crystal; space group; system; method; remark; result; lab value
VW3; P4/mmm; -; HSE06; -; Debye characteristic temperature from elastic data 376.5 K; -
Sr3GeO; Imma; -; r²SCAN; -; lowest q = 0 optical phonon frequency ν_opt (minus sign if imaginary) 11.42 cm⁻¹; -
Li5AlO4; P2/m, No. 10; -; WC; -; calculated minimum direct energy gap 4.835 eV; -
SiO2; Ibam, No. 72; -2.4% biaxial strain in the (010) plane; PBEsol; -; εs 4.7; unstrained SiO2 (amorphous, fused quartz): static permittivity = 3.9 (at 1 MHz)
Ag2Tl; Cm; on the lattice of Ag2Al; HSE06; -; calculated band gap 0.00 eV; -
BaB2PbO6; R-3; -; WC; doubtful: it includes the strain energy of another functional's geometry; ΔEf -2.19 eV atom⁻¹; -
B2Ga4As3Sb3; P3m1, No. 156; -; PET-OMat-S+D3(BJ) (machine-learned potential); -; atomic volume 22.5 Å³/atom; -
LaGaSe2; R-3m, No. 166; -; PBEsol; -; atomic volume 28.1 Å³/atom; -
Sr2SnO4; Cmce, No. 64; at 2.5 GPa; r²SCAN; -; atomic volume 14.6 Å³/atom; -
Pb5HgTe6; C2/m, No. 12; -; GFN1-xTB (tight binding); -; "Voigt–Reuss–Hill shear modulus 43.69 GPa; Hill-averaged Young's modulus 112.6 GPa; Voigt-Reuss-Hill Poisson ratio ν_VRH 0.289; vL (polycrystal) 3.973 km/s; polycrystalline shear wave velocity 2.164 km/s; Debye characteristic temperature from elastic data 232.1 K"; -
TiS2; P42/mnm, No. 136; at 6 GPa; LDA; without LO-TO splitting; maximum zone-center phonon frequency (no LO-TO splitting) 456 cm⁻¹; -
InSbSe3; Cmc21; +3% uniaxial strain along [100], other dimensions held; LDA; -; "ΔE vs. the undeformed cell 6.546 meV atom⁻¹; uniaxial stress (tension positive) 2.639 GPa"; -
ordered SrCuSi0.5Ge0.5; P-6m2, No. 187; -; HISS; -; atomic volume 23.3 Å³/atom; -
BaPtGa3; I4mm, No. 107; -; r2SCAN+D3(BJ); -; density of states within about 0.2 eV of the Fermi energy 0.441 states/eV per atom; -
CsLiSnBr2Cl4; C2, No. 5; -; MACE-MPA-0+D3(BJ) (machine-learned potential); -; ΔEf -1.57 eV atom⁻¹; -
LaBi2O4Br; P4/mmm; +0.8% uniaxial strain along [100]; r²SCAN; -; "lowest q = 0 optical phonon frequency ν_opt (minus sign if imaginary) 51.77 cm⁻¹; mean clamped-ion dielectric constant 5.470; directionally averaged long-wavelength refractive index 2.339"; -
NbPt2S3Se3; P3m1, No. 156; -; optB86b-vdW; -; ΔEf -0.58 eV atom⁻¹; -
AgGaGeSe4; I-4, No. 82; -; HSE06; -; me* 0.19 m₀; -
SrMg6Al2; P4/mmm; -; PBEsol; without LO-TO splitting; maximum zone-center phonon frequency (no LO-TO splitting) 323 cm⁻¹; -
BaGa2Te4; P4/nbm; -; HSE06; -; "calculated density 5.234 g/cm3; mean NN distance 2.781 Å; a-axis lattice constant 8.590 Å; lattice constant c 6.769 Å; mean nearest-neighbour (NN) distance of gallium for a coordination number of 4 2.642 Å"; -
CaTl2SnSe4; I-42m, No. 121; -; PBE0-1/3; -; "stiffness matrix element C11 39.86 GPa; stiffness matrix element C12 9.31 GPa; stiffness matrix element C13 14.20 GPa; stiffness matrix element C33 67.63 GPa; stiffness matrix element C44 -3.17 GPa"; -
SnC; P42/mnm, No. 136; -; SOGGA11; -; max. Γ phonon freq. (computed cell) 688.7 cm⁻¹; -
TaNbCS2; C2/m, No. 12; -; r2SCAN+D3(BJ); -; mean distance between the sulfur site and the 3 closest atoms 2.482 Å; -
La2IrGaSb; P4/mmm, No. 123; on the lattice of La2CoGaSb; r²SCAN; -; density of states within about 0.2 eV of the Fermi energy 0.398 states/eV per atom; -
TiCu2; P4/nmm; -; PBEsol; -; "density of states within about 0.2 eV of the Fermi energy 0.503 states/eV per atom; Voigt–Reuss–Hill shear modulus 60.54 GPa; Hill-averaged Young's modulus 160.1 GPa; stiffness matrix element C11 185.2 GPa; stiffness matrix element C12 134.1 GPa; stiffness matrix element C13 125.7 GPa"; -
SrFeCoSi2; I-4m2, No. 119; +0.75% biaxial strain in the (001) plane; PBEsol; -; lowest q = 0 optical phonon frequency ν_opt (minus sign if imaginary) 157.0 cm⁻¹; -
Ca2BiSb2; Immm; -1.2% biaxial strain in the (100) plane; HSE06; -; atomic volume 30.0 Å³/atom; -
CaCdAl8O14; C2, No. 5; -; HSE06; -; calculated minimum direct energy gap 5.203 eV; -
ordered Mg0.5Hg0.5Se; P-4m2, No. 115; +3.6% biaxial strain in the (001) plane, other dimensions held; r²SCAN; -; "ΔE vs. the undeformed cell 22.31 meV atom⁻¹; average of the two in-plane principal stresses (tension taken as positive) 3.336 GPa"; -
CoBiS; Pmn21, No. 31; +2.25% biaxial strain in the (010) plane, other dimensions held; HSE06; doubtful; calculated band gap 0.38 eV; -
MgGa2O4; R3m, No. 160; -; PBEsol; -; atomic volume 10.3 Å³/atom; -
half-Heusler ZrRuTe; -; -; HSE06; -; me* 0.66 m₀; -